Computed values

With DFT (PBEsol), we obtain for LiBTiO$_{4}$ [I$\bar{4}$] a G$_{Hill}$ of 39.77 GPa, a modulus of elasticity (Hill average) of 100.3 GPa, an elastic stiffness c11 of 119.0 GPa, an elastic stiffness c12 of 39.52 GPa and an elastic stiffness c13 of 50.05 GPa.
Calculations on AlPd$_{2}$Pt [I4/mcm] with MACE-MPA-0 (machine-learned potential) yield a G$_{Hill}$ of 53.23 GPa, a modulus of elasticity (Hill average) of 144.0 GPa, an elastic stiffness c11 of 254.0 GPa, an elastic stiffness c12 of 85.74 GPa, an elastic stiffness c13 of 138.7 GPa and an elastic stiffness c33 of 240.9 GPa.
Calculations on PtPd$_{5}$Ta$_{4}$ [Cmmm] with MACE-MPA-0 (machine-learned potential) yield a G$_{Hill}$ of 68.07 GPa, a modulus of elasticity (Hill average) of 183.0 GPa, a Γ-point frequency of the computational cell's topmost phonon branch of 173.5 1/cm, an energy of mixing ΔE$_{mix}$ (reference states: Ta$_{2}$Pd$_{3}$ and Ta$_{2}$Pt$_{3}$, both in space group I4/mmm) of -19.56 meV atom⁻¹, a ν (Hill average) of 0.344 and a longitudinal wave velocity of the polycrystalline aggregate of 4.400 km/s.
With PET-MAD-S 1.6 (machine-learned potential), we obtain for Cs2GaF5 [P4/mmm] a G$_{Hill}$ of 14.97 GPa, a modulus of elasticity (Hill average) of 38.18 GPa, an elastic stiffness c11 of 46.93 GPa, an elastic stiffness c12 of 6.95 GPa, an elastic stiffness c13 of 20.38 GPa and an elastic stiffness c33 of 82.97 GPa.
Calculations on Zn$_{4}$Si$_{3}$GeN$_{8}$ [P1] with PET-MAD-S 1.6 (machine-learned potential) yield a G$_{Hill}$ of 116.9 GPa, a modulus of elasticity (Hill average) of 292.6 GPa, a Γ-point frequency of the computational cell's topmost phonon branch of 901.5 1/cm, an energy of mixing ΔE$_{mix}$ (reference states: ZnSiN$_{2}$ and ZnGeN$_{2}$, both in space group Pna21) of 4.646 meV atom⁻¹, a ν (Hill average) of 0.251 and a longitudinal wave velocity of the polycrystalline aggregate of 8.207 km/s.
Calculations on ZrHfSSe$_{2}$Te [P1] with rVV10 yield a G$_{Hill}$ of 19.63 GPa, a modulus of elasticity (Hill average) of 48.58 GPa, a Γ-point frequency of the computational cell's topmost phonon branch of 279.0 1/cm, an energy of mixing ΔE$_{mix}$ (reference states: Zr$_{2}$SSe$_{2}$Te and Hf$_{2}$SSe$_{2}$Te, both in space group Pm) of 0.119 meV atom⁻¹ and a ν (Hill average) of 0.237.
With PET-MAD-S 1.6 (machine-learned potential), we obtain for TiAg2In4 [P4/mmm] a G$_{Hill}$ of 24.18 GPa, a modulus of elasticity (Hill average) of 65.25 GPa, an elastic stiffness c11 of 108.5 GPa, an elastic stiffness c12 of 53.00 GPa, an elastic stiffness c13 of 55.30 GPa and an elastic stiffness c33 of 104.9 GPa.
Calculations on HfGe2TiO8 [Cmm2] with PET-OMAD-S (machine-learned potential) yield a G$_{Hill}$ of 111.8 GPa, a modulus of elasticity (Hill average) of 286.4 GPa, a ν (Hill average) of 0.281, a longitudinal wave velocity of the polycrystalline aggregate of 7.422 km/s, a v$_{t}$ (polycrystal) of 4.097 km/s and a θ$_{D}$ from elastic constants of 623.1 K.
With rVV10, we obtain for PtSn$_{2}$S$_{3}$Se$_{3}$ [P3m1] a G$_{Hill}$ of 20.91 GPa, a modulus of elasticity (Hill average) of 53.58 GPa, an elastic stiffness c11 of 121.2 GPa, an elastic stiffness c12 of 39.16 GPa, an elastic stiffness c13 of 23.59 GPa and an elastic stiffness c33 of 33.16 GPa.
With MACE-MPA-0 (machine-learned potential), we obtain for B$_{3}$AlN$_{3}$As [Cm] a G$_{Hill}$ of 92.32 GPa, a modulus of elasticity (Hill average) of 237.1 GPa, a ν (Hill average) of 0.284, an empirical Vickers hardness estimate of 13.94 GPa, a longitudinal wave velocity of the polycrystalline aggregate of 8.713 km/s and a v$_{t}$ (polycrystal) of 4.783 km/s.
With PET-OMAD-S (machine-learned potential), we obtain for SrCu2SiAs [I4mm] a G$_{Hill}$ of 49.66 GPa, a modulus of elasticity (Hill average) of 124.1 GPa, an elastic stiffness c11 of 157.4 GPa, an elastic stiffness c12 of 30.22 GPa, an elastic stiffness c13 of 55.88 GPa and an elastic stiffness c33 of 143.0 GPa.
Calculations on LiEuSF [P4/nmm] with HSE12s yield a G$_{Hill}$ of 34.39 GPa, a modulus of elasticity (Hill average) of 85.28 GPa, an elastic stiffness c11 of 117.4 GPa, an elastic stiffness c12 of 19.44 GPa, an elastic stiffness c13 of 35.22 GPa and an elastic stiffness c33 of 79.95 GPa.
Calculations on Cs2AlF5 [P4/mmm] with PET-MAD-S 1.6+D3(BJ) (machine-learned potential) yield a G$_{Hill}$ of 18.10 GPa, a modulus of elasticity (Hill average) of 45.82 GPa, an elastic stiffness c11 of 56.94 GPa, an elastic stiffness c12 of 6.74 GPa, an elastic stiffness c13 of 23.78 GPa and an elastic stiffness c33 of 86.55 GPa.
Calculations on Cd3Hg2S4Te [Imm2] with Stillinger-Weber (force field) yield a G$_{Hill}$ of 28.27 GPa, a modulus of elasticity (Hill average) of 73.08 GPa, a ν (Hill average) of 0.292, a longitudinal wave velocity of the polycrystalline aggregate of 3.934 km/s, a v$_{t}$ (polycrystal) of 2.131 km/s and a θ$_{D}$ from elastic constants of 237.4 K.
With rVV10, we obtain for Li$_{2}$H$_{6}$S$_{3}$O [Cm] a G$_{Hill}$ of 4.61 GPa, a modulus of elasticity (Hill average) of 12.31 GPa, a Γ-point frequency of the computational cell's topmost phonon branch of 3650 1/cm and a ν (Hill average) of 0.337.
Calculations on Hf$_{4}$Sb$_{3}$AsBi$_{4}$ [I4mm] with PET-OMat-S (machine-learned potential) yield a G$_{Hill}$ of 28.32 GPa, a modulus of elasticity (Hill average) of 76.23 GPa, a Γ-point frequency of the computational cell's topmost phonon branch of 169.6 1/cm, an energy of mixing ΔE$_{mix}$ (reference states: HfAsBi and HfSbBi, both in space group P4/nmm) of 18.45 meV atom⁻¹, a ν (Hill average) of 0.346 and a longitudinal wave velocity of the polycrystalline aggregate of 3.361 km/s.
Calculations on NaLa2FeO6 [R-3] with MACE-MPA-0 (machine-learned potential) yield a G$_{Hill}$ of 25.27 GPa, a modulus of elasticity (Hill average) of 69.29 GPa, an elastic stiffness c11 of 135.2 GPa, an elastic stiffness c12 of 61.67 GPa, an elastic stiffness c13 of 57.94 GPa and an elastic stiffness c33 of 185.0 GPa.
With DFT (PBEsol), we obtain for Sr2Sn4Sb3As [Cm] a G$_{Hill}$ of 27.95 GPa, a modulus of elasticity (Hill average) of 68.64 GPa, a Γ-point frequency of the computational cell's topmost phonon branch of 162.4 1/cm, an energy of mixing ΔE$_{mix}$ (reference states: SrSn$_{2}$Sb$_{2}$ and SrSn$_{2}$As$_{2}$, both in space group R$\bar{3}$m) of 7.323 meV atom⁻¹, a ν (Hill average) of 0.228 and a longitudinal wave velocity of the polycrystalline aggregate of 3.649 km/s.
Calculations on Zr$_{3}$Lu [Pmm2] with MACE-MPA-0 (machine-learned potential) yield a G$_{Hill}$ of 40.15 GPa, a modulus of elasticity (Hill average) of 103.3 GPa, a ν (Hill average) of 0.287, a longitudinal wave velocity of the polycrystalline aggregate of 4.193 km/s, a v$_{t}$ (polycrystal) of 2.292 km/s and a θ$_{D}$ from elastic constants of 262.5 K.
Calculations on MgP$_{2}$ [Pna2$_{1}$] with PET-OMAD-S (machine-learned potential) yield a G$_{Hill}$ of 22.57 GPa, a modulus of elasticity (Hill average) of 59.41 GPa, a ν (Hill average) of 0.317, a longitudinal wave velocity of the polycrystalline aggregate of 6.359 km/s, a v$_{t}$ (polycrystal) of 3.295 km/s and a θ$_{D}$ from elastic constants of 386.3 K.
Calculations on Ga$_{2}$YLaSi$_{2}$ [P$\bar{3}$m1] with PET-OMat-S (machine-learned potential) yield a G$_{Hill}$ of 49.11 GPa, a modulus of elasticity (Hill average) of 119.1 GPa, an elastic stiffness c11 of 148.8 GPa, an elastic stiffness c12 of 46.61 GPa, an elastic stiffness c13 of 41.76 GPa and an elastic stiffness c33 of 86.84 GPa.
Calculations on BaNiCu [P-6m2] with PET-OMat-S (machine-learned potential) yield a G$_{Hill}$ of 23.60 GPa, a modulus of elasticity (Hill average) of 60.90 GPa, an elastic stiffness c11 of 85.88 GPa, an elastic stiffness c12 of 42.05 GPa, an elastic stiffness c13 of 25.77 GPa and an elastic stiffness c33 of 79.21 GPa.
With MACE-MPA-0 (machine-learned potential), we obtain for Mg2Cd2HgSe5 [Imm2] a G$_{Hill}$ of 14.53 GPa, a modulus of elasticity (Hill average) of 38.90 GPa, a ν (Hill average) of 0.339, a longitudinal wave velocity of the polycrystalline aggregate of 3.467 km/s, a v$_{t}$ (polycrystal) of 1.712 km/s and a θ$_{D}$ from elastic constants of 186.0 K.
With PET-OMAD-S (machine-learned potential), we obtain for GaIrCu$_{2}$ [P4/mmm] a G$_{Hill}$ of 72.56 GPa, a modulus of elasticity (Hill average) of 193.5 GPa, an elastic stiffness c11 of 268.3 GPa, an elastic stiffness c12 of 187.4 GPa, an elastic stiffness c13 of 144.6 GPa and an elastic stiffness c33 of 259.9 GPa.
With PET-OMAD-S (machine-learned potential), we obtain for SnInPt$_{2}$ [P4/mmm] a G$_{Hill}$ of 13.33 GPa, a modulus of elasticity (Hill average) of 38.75 GPa, an elastic stiffness c11 of 159.1 GPa, an elastic stiffness c12 of 127.8 GPa, an elastic stiffness c13 of 132.9 GPa and an elastic stiffness c33 of 157.7 GPa.
With PET-OMat-S (machine-learned potential), we obtain for Y$_{2}$C$_{3}$N$_{6}$ [C2/m] a G$_{Hill}$ of 44.95 GPa, a modulus of elasticity (Hill average) of 117.0 GPa, a ν (Hill average) of 0.301, a longitudinal wave velocity of the polycrystalline aggregate of 6.755 km/s, a v$_{t}$ (polycrystal) of 3.604 km/s and a θ$_{D}$ from elastic constants of 509.8 K.
Calculations on PtW$_{4}$ [R$\bar{3}$m] with PET-MAD-S 1.6 (machine-learned potential) yield a G$_{Hill}$ of 97.49 GPa, a modulus of elasticity (Hill average) of 262.1 GPa, an elastic stiffness c11 of 456.5 GPa, an elastic stiffness c12 of 240.6 GPa, an elastic stiffness c13 of 153.1 GPa and an elastic stiffness c33 of 518.4 GPa.
With PET-OMat-S (machine-learned potential), we obtain for Ru$_{2}$LaSi$_{2}$B [P4/mmm] a G$_{Hill}$ of 100.2 GPa, a modulus of elasticity (Hill average) of 247.6 GPa, an elastic stiffness c11 of 343.6 GPa, an elastic stiffness c12 of 99.01 GPa, an elastic stiffness c13 of 63.18 GPa and an elastic stiffness c33 of 280.8 GPa.
Calculations on VPd2Cu [I4/mmm] with PET-OMat-S (machine-learned potential) yield a G$_{Hill}$ of 77.29 GPa, a modulus of elasticity (Hill average) of 200.3 GPa, a ν (Hill average) of 0.296, a longitudinal wave velocity of the polycrystalline aggregate of 5.228 km/s, a v$_{t}$ (polycrystal) of 2.815 km/s and a θ$_{D}$ from elastic constants of 388.8 K.
With PET-MAD-S 1.6 (machine-learned potential), we obtain for RuNbTa [I4mm] a G$_{Hill}$ of 89.42 GPa, a modulus of elasticity (Hill average) of 231.7 GPa, an elastic stiffness c11 of 304.0 GPa, an elastic stiffness c12 of 159.8 GPa, an elastic stiffness c13 of 125.8 GPa and an elastic stiffness c33 of 276.9 GPa.
With PET-OMAD-S (machine-learned potential), we obtain for Ir$_{2}$GeSb [Pmc2$_{1}$] a G$_{Hill}$ of 68.47 GPa, a modulus of elasticity (Hill average) of 180.4 GPa, a ν (Hill average) of 0.317, a longitudinal wave velocity of the polycrystalline aggregate of 4.271 km/s, a v$_{t}$ (polycrystal) of 2.209 km/s and a θ$_{D}$ from elastic constants of 285.6 K.
With DFT-LDA, we obtain for K2TlCl3 [Immm] a G$_{Hill}$ of 10.68 GPa, a modulus of elasticity (Hill average) of 28.27 GPa, a ν (Hill average) of 0.324, a longitudinal wave velocity of the polycrystalline aggregate of 3.312 km/s and a v$_{t}$ (polycrystal) of 1.692 km/s.